| formula | case | method | remark | result |
|---|---|---|---|---|
| tetragonal (P42/nmc) HfO2 with Sc on 6.25% of the cation sites and compensating vacancies on 1.56% of the O sites | clamped to the polar phase's (111) plane at +3% biaxial strain, in its own lowest orientation, one quasi-random Hf30Sc2O63 cell | r²SCAN+rVV10 | not checked against measurements; the tetragonal cell is distorted, and is tetragonal only on average | ε∞ (mean) 4.64 |
| third intermediate in the aqueous cleavage of the Si-O bond of SiF3-OAs(OH)2 (a cluster model of arsenic-doped oxide) by HF | 3 further explicit waters, etchant at 1 mol/L, associative path; at this point: adduct | ωB97M-V/SMD//B3LYP-D4 | - | Wiberg bond index (WBI) for the Si-O bond to the departing group 0.41; charge of the central Si in Knizia's intrinsic atomic orbital scheme 1.99 e; leaving O atom charge (IAO) -0.77 e |
| a shorted capacitor of tetragonal (P4mm) PbTiO3 (001) between Al(001) electrodes | 17 cation planes thick, ending in PbO, fcc Al strained to fit the film, abrupt single-domain model, planes counted from the interface that the polarization points away from | r²SCAN+rVV10 | not checked against measurements | average Bader charge of the cations in cation plane 7 1.43 e; average Bader charge of the cations in cation plane 8 2.29 e; average Bader charge of the cations in cation plane 9 1.43 e; average Bader charge of the cations in cation plane 10 2.29 e; average Bader charge of the cations in cation plane 11 1.43 e; average Bader charge of the cations in cation plane 12 2.29 e |
| a free-standing (111) film of 5 cation layers cut from polar orthorhombic (Pca21) ZrO2 | polar axis c, with 3 H2O taken up on each face and 1 × (H⁺ taken off on the positive face and H⁺ added on the negative face) per 46 Å² cell | r²SCAN+rVV10 | not checked against measurements | average M–(μ_2-OH) bond length at the P− surface 2.20 angstrom; average Bader charge of OH coordinated to 2 cations on the negatively polarized surface -0.70 e; avg. H2O–cation bond length (H2O bound to 1 cation, negative polar face) 2.37 angstrom; avg. Bader partial charge of H2O (bound to 1 cation, negative polar surface) 0.01 e |
| wurtzite-type Al0.67Sc0.33N with lanthanum substituted on 16.7% of the cation sites | (0001) epitaxial film, -2% biaxial strain, alloy modeled by one Al24Sc16La8N48 SQS, polarization reversal of 48 formula units along the lowest path found without constraints | DFT-LDA | not checked against measurements | energy barrier for polarization reversal 38.7 meV per formula unit |
| gaseous InMe3(SMe2) | name: (dimethyl sulfide)trimethylindium | PBE0-D3(BJ)//ωB97X-D3(BJ) | not checked against measurements; the ion is at best metastable; a dipole-bound anion wouldn't show in this basis | electron affinity (adiabatic, anion in loosely held pieces) -0.07 eV |
| Ti solute at the fcc Cu Σ3 (111)[1-10] STGB (coherent twin) | replacing Cu, 6.02 solute atoms per nm² | r²SCAN + Landauer transport | this method missed its lab check on pure metals' clean boundaries; the solute hardly binds there; the solute's site lies off the boundary plane; may not be converged | change in specific resistance relative to the clean grain boundary 0.801 fΩ m²; specific resistance 0.826 fΩ m²; mean probability of electron backscattering at the interface 48.0 %; Landauer–Büttiker conductance per unit area 0.5808 ×10¹⁵ S/m² |
| tantalum cluster (n = 2) on a monolayer MoS2 support | lowest-energy structure lying parallel to the surface | r²SCAN+rVV10 | - | d_min(Ta-Ta) in the cluster 2.37 angstrom; d_min(S_surf) 2.30 angstrom; Bader net charge on the supported cluster (positive = electron-deficient) 1.27 e; Hirshfeld-partitioned net spin moment on the supported cluster 0.5 μ_B; cluster/support interaction energy with the isolated cluster kept at its adsorbed geometry (positive for attraction) 3.85 eV |
| the reaction C2H2* → 2 CH* on Co(0001) | - | RPBE//rev-vdW-DF2 | not checked against measurements | reaction energy for separately adsorbed reactants and products 0.56 eV |
| a-In-Ga-Zn-O (In:Ga:Zn = 1:3:2) containing an O_i defect | charge -1, with O bonded to Zn at 1.93 Å, Zn at 2.12 Å, In at 2.18 Å, Ga at 2.27 Å | r²SCAN | a learned potential made the glass | Bader charge of that O -1.13 e |
| hydrogen-covered GaN(000-1) | reaction SiH4(g) + H* → SiH3* + H2(g) (exchange with a surface group; the molecule's H atom bonds to the surface group's H atom, and the rest of the molecule stays on the surface) at a surface N atom, fractional H surface coverage 0.75, slab supercell with 1.05 nm² surface area per side | RPBE//r²SCAN+rVV10 | not checked against measurements | activation energy from the adsorbed state 0.84 eV; ΔE‡ measured from the infinitely separated reactants 1.07 eV; reverse activation barrier measured from the adsorbed final state 0.85 eV; maximum uphill energy along the full pathway through desorption, from any state to any later one 1.07 eV |
| gas-phase EI fragmentation pathway InOF + e⁻ → InO + F⁺ + 2e⁻ | - | r²SCAN-D4//ωB97X-D3(BJ) | not checked against measurements | reaction threshold energy from thermochemistry at 0 K 21.63 eV |
| gas-phase reaction Ru(iPr-amd)2 → Ru(iPr-amd) + iPr-amd | iPr-amd: N,N'-diisopropylacetamidinato | ωB97M(2)//PBE0-D3(BJ) | not checked against measurements; a ground state's spin is unsure | DH_298 (bond dissociation enthalpy) 453.8 kJ mol⁻¹ |
| Sn-doped monoclinic ZrO2 (P21/c) with 18.8% of cation sites substituted | zero external stress, random alloy modelled by one Zr26Sn6O64 SQS | r²SCAN+rVV10 | - | mean static dielectric constant at fixed strain 19.7; minimum principal static dielectric constant (clamped, constant strain) 15.7; intermediate principal static κ at fixed strain 20.0; highest principal static relative permittivity at constant strain 23.5 |
| hydroxylated monoclinic HfO2(-111), with 2.3 terminal OH and 2.3 bridging OH per nm² | C atom (in C7H9Ru; bonded to H, 2 C and Ru; one of 4 alike) of the adsorbed product of the step O-H* + Ru(EtCp)2 → O-Ru(EtCp)* + EtCpH, coverage 0.76 per nm² | r²SCAN+rVV10 | the product may have lower forms | d(C–H) 1.08 angstrom; smallest bonded C–C distance 1.42 angstrom; longest C–C bond length 1.44 angstrom; d(C–Ru) 2.14 angstrom; vertical distance above the highest heavy atom of the adsorbate-free surface 1.6 angstrom |
| gas-phase reaction Al(hfac)(CH3)2 → Al(CF2C(O)CHC(CF3)O)(CH3) + CH3F | hfac: hexafluoroacetylacetonate | r²SCAN+rVV10//PBE0-D3(BJ) | not checked against measurements | heat of reaction, ΔH, at 298 K 154.8 kJ mol⁻¹ |
| polar orthorhombic (Pca21) Hf0.5Zr0.5O2 with Y on 6.25% of the cation sites and compensating vacancies on 1.56% of the O sites | (111) film at -1% biaxial strain, one quasi-random Hf15Zr15Y2O63 cell, lowest unconstrained path found for polarization reversal in 32 formula units | r²SCAN+rVV10 | not checked against measurements; its saddle is one of uniform reversal | energy barrier for polarization reversal 43.3 meV per formula unit |
| amorphous SiO2 with 4.1 OH/nm² | reaction O-H* + Mo(cht)(CO)3 → O-Mo(CO)3(cht·H)* (Mo(cht)(CO)3 = tricarbonyl(cycloheptatriene)molybdenum) at a full inhibitor layer of acetic acid (bound by AcOH + OH* → C2H3O2* + H2O; 3.4 per nm²), slab cell with a surface area of 1.45 nm² | rev-vdW-DF2//r²SCAN+rVV10 | not checked against measurements; one patch of a glass that a learned potential made; the slab has a lower form | transition-state level, with the zero of energy at the separated reactants 1.26 eV; activation barrier from the adsorbed state 1.90 eV; change in transition-state energy due to the inhibitor (inhibited − uninhibited, most favorable site on each) 1.22 eV; reaction energy with the products still adsorbed, referenced to the separated reactants 0.99 eV |
| the reaction Pt(MeCp)(CH2)(CH3)2* → Pt(MeCp)(CH3)2* + CH2* on Si-terminated PtSi(011) (axes b < a < c) | - | RPBE//rev-vdW-DF2 | this method puts whole depositions too far uphill | reaction energy for separately adsorbed reactants and products -0.20 eV |
| GaEt3 adsorbed on bare NiSi(010), in the setting Pnma, whose b is the shortest axis | adsorbed without dissociation, 0.89/nm² | r²SCAN+rVV10 | partly dissociated, with a bond stretched by over 18%; the thin slab distorts; the surface is metastable, as it has a lower form; at best metastable, as a reacted form is lower in r2SCAN+rVV10 | minimum Ga-Ni distance between adsorbate Ga and surface Ni 2.45 angstrom; minimum C-Ni distance between adsorbate C and surface Ni 2.09 angstrom; largest adsorption-induced change in Ga-C bond length 0.372 angstrom; largest adsorption-induced change in C-H bond length 0.016 angstrom |
| dissociation of CH3NH* into CH3N* and H* on N-terminated ε-TaN(10-11) | - | rev-vdW-DF2 | this method missed its lab check | reaction barrier measured from the adsorbed reactant 0.81 eV |
| free sheet of graphene | one impact of a neutral 35 eV Ar atom, 0° off normal, aimed 0.1 Å from the center of the most open top-layer hollow, initial line of flight 1.32 and 1.36 Å from two top C atoms, T_sub = 0 K, depth w.r.t. the uppermost host atom (+ below, − above) | r²SCAN molecular dynamics | one trajectory, not a mean | net potential-energy increase ΔEp after 1 fs -0.02 eV; net potential-energy increase ΔEp after 6 fs 0.45 eV; net potential-energy increase ΔEp after 11.1 fs 3.73 eV; net potential-energy increase ΔEp after 16.8 fs 14.38 eV; net potential-energy increase ΔEp after 19.7 fs 18.95 eV; net potential-energy increase ΔEp after 31.8 fs 18.10 eV |
| amorphous phase of InGaZnO4 (3 K/ps quench) | O atom (bonded to 2 In and 1 Ga; to 2 In, 1 Ga and 1 Zn without the defect; 2.49 Å from the defect) at an O vacancy (charge +2; the missing O was bonded to 1 In, 2 Ga and 1 Zn; nearest metals In at 2.2 Å, Zn at 2.4 Å, Ga at 2.5 Å, Ga at 2.8 Å and In at 3.1 Å) | r²SCAN | such values missed their lab check; a learned potential made the glass | ¹⁷O NMR quadrupolar coupling parameter C_Q 4.80 MHz; EFG tensor asymmetry 0.11 |
| gaseous AlHMe | name: hydrido(methyl)aluminium | binary-encounter-Bethe (BEB) theory on Hartree-Fock orbitals with an ωB97M-V threshold | not checked against measurements | total electron ionization cross section at 50 eV 7.21 Å²; total electron ionization cross section at 70 eV 7.15 Å²; total electron ionization cross section at 100 eV 6.59 Å²; total electron ionization cross section at 200 eV 4.85 Å²; total electron ionization cross section at 500 eV 2.69 Å²; total electron ionization cross section at 1000 eV 1.59 Å² |
| Ir(111)-(2×2) with 0.25 ML of O in fcc sites | surface Ir atom (bonded to 9 Ir, and to F of the adsorbate; 1.3 Å below the adsorbate-free surface's top heavy atom) beside reacted HF (split into F (on Ir) and H (on O)), adsorbate coverage of 0.98 per nm² | r²SCAN on r²SCAN+rVV10 geometries | other products may be lower | ground-state Bader charge of Ir 0.27 e; final-state partial charge on Ir from Bader analysis, including the charge of the core hole 0.09 e |
| the aqueous half-reaction [CeCl(H2O)7]³⁺ + e⁻ ⇌ [CeCl(H2O)7]²⁺ | - | r²SCAN-D4/SMD//B3LYP-D4 with 12 explicit outer waters | the method's mean absolute error on like measurements is 0.30 V; Ce's f orbital was held fixed, which can move it by several kJ/mol | standard-state reduction potential referenced to SHE 0.97 V |
| ZnO (wurtzite), Hf content 4.17% of cation sites, compensating cation vacancies 4.17% of cation sites | zero external stress, random alloy modelled by one Zn44Hf2O48 SQS | HSE | not checked against measurements | a lattice parameter 3.271 angstrom; lattice constant c 5.181 angstrom |
| gas-phase reaction [GaCl2Br]2 → 2 GaCl2Br | - | PBE0-D3(BJ) | - | dissociation enthalpy ΔH at 298 K 93.9 kJ mol⁻¹; reaction entropy at 298 K and 1 bar 182 J/(mol K) |
| gas-phase reaction TeMeI → TeMe + I | - | PBE0-D3(BJ) | - | d(Te-I) to the leaving ligand in the reactant 2.687 angstrom; summed Wiberg-Mayer bond order to the departing ligand 0.97; reciprocal of the compliance constant of the bond that breaks 170 N/m; Q_Bader(L), L = leaving ligand, reactant geometry -0.23 e; De to unrelaxed fragments 227 kJ mol⁻¹ |
| sandwich of non-crystalline Al2O3 between TiN(001) slabs (oxygen content raised by 5.2 atoms per nm²) | Ti atom (bonded to 1 H at 1.98 Å and 5 N at 2.02 to 2.17 Å; bonded to the added H; in the electrode's outer plane) at H on O's site (1.8 Å into the amorphous Al2O3 from the electrode's outer plane) in a stack | r²SCAN ΔSCF | atoms' shifts narrowly missed their lab check; one small model of the interface; the stack has a lower, rebuilt form | Ti 2p core-level shift relative to the same atom in the defect-free structure -0.48 eV |
| (100)-oriented Si slab with a 2×1 reconstruction and every dimer atom singly terminated by Br | one impact of a neutral 25 eV Ar atom, incident along the normal, on a line that passes 0.93 Å from Br 2.1 Å above the top and 0.70 Å from Si at the top, slab at 0 K | r²SCAN molecular dynamics | one trajectory, not a mean | E_kin of the remaining atoms at the final time step (520 fs) 4.02 eV; ΔPE at the last time step (520 fs) 11.62 eV; energy transferred to the surrounding solid, modelled by damping, over the full 520 fs trajectory 7.40 eV |
| gas-phase reaction e + GeF2(NH2) → NH2⁺ + GeF2 + 2e | - | CCSD(T)//ωB97X-D3(BJ) | not checked against measurements | reaction threshold energy from thermochemistry at 0 K 12.48 eV |